Computed values

## ZrNiSi in Pnma, (112) surface, no spin
r²SCAN results
work function: 4.1 eV

## Co6ReTa6 in R-3m
r²SCAN results
net spin moment: 0.0 μ_B/atom

## Mn2MoO6 in P-1
r²SCAN+U results
crystal density: 5.00 g cm⁻³
E_hull (compound itself excluded from the hull): 15 meV/atom

## Al2Ti2C3O in P-3m1
r²SCAN results
net spin moment: 0.0 μ_B/atom

## PtY2O5 in Immm
r²SCAN results
formation enthalpy: -2.4 eV atom⁻¹

## V3TaMn2Sb2Te4 in P-3m1
r²SCAN+rVV10 results
net spin moment: 0.5 μ_B/atom

## W3Ag10O14 in P2
HSE results
net spin moment: 0.0 μ_B/atom

## calcium chromite in Pmma
r²SCAN results
calculated VBM–CBM gap: 2.7 eV

## Pt2CoMo in C2/m
r²SCAN results
remark: the magnetic order is undecided
maximum magnetic moment on an individual atom: 2.14 μ_B
volume magnetization μ0M: 0.42 T
abs((N_↑ − N_↓)/(N_↑ + N_↓)) at EF: 17 %
E(lowest non-FM order) − E(FM): 0.0 meV per magnetic atom

## Mo2Cu2S5 in P-3m1
r²SCAN+rVV10 results
formation enthalpy: -0.5 eV atom⁻¹

## P4S3 in R3m
r²SCAN+rVV10 results
net spin moment: 0.0 μ_B/atom

## Ge2TcO6 in Pbcn
HSE results
net spin moment: 0.0 μ_B/atom